Crystal, Space group, Functional, Mean density of states in a window of roughly ±0.4 eV centred on E_F [states/eV per atom]
Sr3AuSn3, "P-1, #2", r²SCAN, 0.282